DFT results

At the r2SCAN+rVV10 level, R-3 CaSnO3(0001) on P-3m1 SnS2(0001) shows a work per unit area to separate the interface into two free surfaces of 0.322 J m⁻², a shortest interfacial contact distance of 2.97 angstrom and an interface dipole Δ of -0.630 eV.
According to r2SCAN+rVV10, the W(110)–rock salt-type HfC(110) interface has a reversible work per unit area to separate the interface into two free surfaces of 4.99 J m⁻², a work of adhesion W<sub>ad</sub> (at most 2γ_metal) of 4.99 J m⁻², a contact angle of 73.9 ° and a metal–substrate distance of 1.75 angstrom.
According to r2SCAN+rVV10 with HSE06 band edges, a film of Fm-3m BaF<sub>2</sub>(110) on I-42d CuGaSe<sub>2</sub>(110) has a barrier height for holes going from BaF<sub>2</sub> to CuGaSe<sub>2</sub> of -4.25 eV and a barrier height for electrons going from CuGaSe<sub>2</sub> to BaF<sub>2</sub> of 3.22 eV.
At the r²SCAN level, Na4Sr4ZrTiO10 (space group P4) shows a ΔH<sub>f</sub> of -2.77 eV/atom.
According to r²SCAN, Sr/Si(100) has a specific interfacial energy of -0.511 J m⁻².
According to r2SCAN+rVV10, P-3m1 MgI2(0001) on P42/nmc HfO2(101) has a work per unit area to separate the interface into two free surfaces of 0.258 J m⁻², a shortest interfacial contact distance of 3.40 angstrom and an interface dipole Δ of -0.117 eV.
According to r²SCAN, Cr7C3 (space group P63mc) has a K<sub>0</sub> of 215 GPa.
According to HSE, HgGe<sub>2</sub>O<sub>5</sub> (space group C2/c, no. 15) has a calculated min. direct gap of 2.97 eV and a calculated band-gap energy (incl. SOC) of 2.57 eV.
According to r2SCAN+rVV10 with HSE06 band edges, Rh(001) on YPO4(100) (zircon structure) has an electron Schottky barrier of 4.01 eV.
According to r2SCAN+rVV10, a Fm-3m LiF(100)/Fd-3m ZnGa<sub>2</sub>O<sub>4</sub>(100) junction, coincidence cell 2 has a shortest interfacial contact distance of 1.89 angstrom and an interface dipole Δ of -1.04 eV.
At the r2SCAN+rVV10 level, a Fm-3m Pt(100)/F-43m GaSb(110) junction, coincidence cell 2 shows a shortest interfacial contact distance of 2.40 angstrom and an interface dipole Δ of 1.45 eV.
According to r2SCAN+rVV10, a Fm-3m RbF(100)/F-43m CdS(110) junction has a work per unit area to separate the interface into two free surfaces of 0.342 J m⁻², a shortest interfacial contact distance of 2.26 angstrom and an interface dipole Δ of -2.08 eV.
At the r2SCAN+rVV10 with HSE06 band edges level, C2/m Ni<sub>3</sub>Sn<sub>4</sub>(100) on Pmc2<sub>1</sub> AlGaN<sub>2</sub>(100) [wurtzite (11-20)], coincidence cell 3 (remark: this method failed a lab check: a barrier's change between two metals on one substrate) shows an electron Schottky barrier of 1.99 eV and a hole Schottky barrier of 2.40 eV.
At the HSE06 + SOC level, Al0.125Ga0.875N/AlN on GaN(0001) shows a barrier height for electrons going from Al<sub>0.125</sub>Ga<sub>0.875</sub>N to AlN of 1.21 eV, a calculated band gap E<sub>g</sub> of Al<sub>0.125</sub>Ga<sub>0.875</sub>N of 3.47 eV and a calculated band gap E<sub>g</sub> of AlN of 5.08 eV.
According to a dielectric-dependent hybrid + SOC, the interface of PbTiO<sub>3</sub> with NaTa<sub>x</sub>Sb<sub>1−x</sub>O<sub>3</sub> (x = 0.5) on a (001) NdGaO<sub>3</sub> substrate (remark: this method failed a lab check: barrier for electrons) has a barrier height for electrons going from PbTiO<sub>3</sub> to NaTa<sub>0.5</sub>Sb<sub>0.5</sub>O<sub>3</sub> of 1.19 eV.
According to r2SCAN+rVV10, R-3c Al2O3(01-12) on Ima2 Ca2Al2O5(010) has a work per unit area to separate the interface into two free surfaces of 1.97 J m⁻², a shortest interfacial contact distance of 1.77 angstrom and an interface dipole Δ of 0.225 eV.
According to r2SCAN+rVV10 with HSE06 band edges, a film of Pn-3m Cu<sub>2</sub>O(111) on Fd-3m Si(111) has a barrier height for holes going from Cu<sub>2</sub>O to Si of -0.571 eV and a barrier height for electrons going from Si to Cu<sub>2</sub>O of 0.266 eV.
At the r2SCAN+rVV10 level, an Im-3m Cr(111)/P6<sub>3</sub>mc CdSe(10-10) junction shows a shortest interfacial contact distance of 2.42 angstrom and an interface dipole Δ of -1.19 eV.
At the r2SCAN+rVV10 with HSE06 band edges level, Al(111) on MgO(110) (rock salt structure) shows an electron Schottky barrier of 2.19 eV.
At the a dielectric-dependent hybrid + SOC level, the interface of PbTiO<sub>3</sub> with CaHfO<sub>3</sub> on a (001) SrZr<sub>0.25</sub>Ti<sub>0.75</sub>O<sub>3</sub> substrate shows a barrier height for holes going from PbTiO<sub>3</sub> to CaHfO<sub>3</sub> of 1.42 eV, a calculated band gap E<sub>g</sub> of PbTiO<sub>3</sub> of 2.43 eV and a calculated band gap E<sub>g</sub> of CaHfO<sub>3</sub> of 6.71 eV.
According to r2SCAN+rVV10, Pa-3 PdSb2(100) on R-3m YOF(0001) has a shortest interfacial contact distance of 2.87 angstrom and an interface dipole Δ of 0.128 eV.
According to r2SCAN+rVV10, a P-4m2 Ga<sub>2</sub>AsP(100) [zincblende (110)]/P6<sub>3</sub>mc InN(11-20) junction has a work per unit area to separate the interface into two free surfaces of 1.42 J m⁻², a shortest interfacial contact distance of 1.73 angstrom and an interface dipole Δ of 0.464 eV.
At the r²SCAN level, Ta3CN2 (space group P-62m) (partner: Cu(111)) shows a work of adhesion at the interface with Cu(111) calculated with the r2SCAN functional of 2.34 J m⁻², a wetting ratio with the copper (111) surface calculated using the r²SCAN meta-GGA of 0.75 and an interface energy γ<sub>int</sub> with the (111) face of copper from r²SCAN of 2.10 J m⁻².
According to r²SCAN, PtCoFeMn (space group F-43m, no. 216) has a net spin moment of 2.42 μ_B/atom.
According to r²SCAN, ZnTa<sub>3</sub> (space group Fm-3m, no. 225) has a ΔH<sub>f</sub> of 0.14 eV/atom.
According to a dielectric-dependent hybrid + SOC, the interface of β-(Al<sub>x</sub>Ga<sub>1−x</sub>)<sub>2</sub>O<sub>3</sub> (x = 0.125) with β-AlIn<sub>x</sub>Ga<sub>1−x</sub>O<sub>3</sub> (x = 0.5) on a (001) β-Ga<sub>2</sub>O<sub>3</sub> substrate has a barrier height for electrons going from β-Al<sub>0.25</sub>Ga<sub>1.75</sub>O<sub>3</sub> to β-AlIn<sub>0.5</sub>Ga<sub>0.5</sub>O<sub>3</sub> of -0.0250 eV, a calculated band gap E<sub>g</sub> of β-Al<sub>0.25</sub>Ga<sub>1.75</sub>O<sub>3</sub> of 5.23 eV and a calculated band gap E<sub>g</sub> of β-AlIn<sub>0.5</sub>Ga<sub>0.5</sub>O<sub>3</sub> of 5.14 eV.
At the HSE06 + SOC level, the interface of GaAs with Hg<sub>0.25</sub>Zn<sub>0.75</sub>S<sub>0.4375</sub>Te<sub>0.5625</sub> on a (110) GaAs<sub>0.75</sub>Sb<sub>0.25</sub> substrate shows a barrier height for holes going from GaAs to Hg<sub>0.25</sub>Zn<sub>0.75</sub>S<sub>0.4375</sub>Te<sub>0.5625</sub> of 0.227 eV, a calculated band gap E<sub>g</sub> of GaAs of 0.927 eV and a calculated band gap E<sub>g</sub> of Hg<sub>0.25</sub>Zn<sub>0.75</sub>S<sub>0.4375</sub>Te<sub>0.5625</sub> of 1.36 eV.
At the r2SCAN+rVV10 level, a P-6m2 WN(0001)/F-43m AlSb(110) junction shows a shortest interfacial contact distance of 2.59 angstrom and an interface dipole Δ of 1.14 eV.
According to r2SCAN+rVV10 with HSE06 band edges, a film of Pmc2<sub>1</sub> AlGaN<sub>2</sub>(010) [wurtzite (10-10)] on I4<sub>1</sub>/a HfGeO<sub>4</sub>(001) has a barrier height for holes going from AlGaN<sub>2</sub> to HfGeO<sub>4</sub> of 2.00 eV and a barrier height for electrons going from HfGeO<sub>4</sub> to AlGaN<sub>2</sub> of 0.141 eV.
According to r2SCAN+rVV10, Im-3m Mo(100) on P42/nmc ZrO2(001), fit 2 (remark: this method failed a lab check: work of separation) has a work per unit area to separate the interface into two free surfaces of 2.39 J m⁻².
At the r2SCAN+rVV10 with HSE06 band edges level, Fm-3m CaS(100) on R-3m CdCl2(0001) shows a barrier height for holes going from CaS to CdCl<sub>2</sub> of 3.66 eV and a barrier height for electrons going from CdCl<sub>2</sub> to CaS of 2.20 eV.
According to r2SCAN+rVV10, a P6<sub>3</sub>/mmc Co(0001)/I4/mcm CuAl<sub>2</sub>(110) junction has a work per unit area to separate the interface into two free surfaces of 3.66 J m⁻², a shortest interfacial contact distance of 2.43 angstrom and a ΔΦ (Co relative to CuAl<sub>2</sub>) of 0.686 eV.